Computed values

Task: estimate the r2SCAN+U result for Ca1 Fe2 H1 O9 P2 in Pbam.
Answer: elastic constant (C44) 40.8 GPa, elastic constant (C55) 41.6 GPa and elastic constant (C66) 55.7 GPa